| crystal | space group | system | method | remark | result |
|---|---|---|---|---|---|
| Be2B2O5 | Cmc2_1 | - | DFT (r2SCAN) | - | computed bandgap 7.48 eV |
| Hf2BeB3 | Pmm2 | - | Ziman's formula (on r2SCAN's electron-phonon coupling, with PBEsol's spin-orbit correction) | - | relative temperature coefficient of the electron-phonon resistivity, d(ln ρ)/dT, at 300 K 0.479 % per K |
| NaIrSe2 | R-3m | (0001) surface | r2SCAN+rVV10 | - | surface energy per unit area 0.66 J/m² |
| Sn3As2 | R-3m | - | DFT (r2SCAN) | - | resistivity ρ at 300 K 26.5 micro-ohm cm |
| NaBa3O2 | Pmmn | - | DFT (r2SCAN) | the magnetic order is undecided | magnetic moment 0.07 μ_B/atom |
| Ir2Si3Te3 | R-3 | - | r2SCAN+rVV10 | - | bulk elastic modulus 119 GPa |
| NaAuO2 | C2/m | - | hybrid DFT (HSE06) | - | computed bandgap 2.99 eV |
| GeSi3 | R3m | - | r2SCAN+rVV10 | - | mean atomic volume 20.6 Å^3/atom |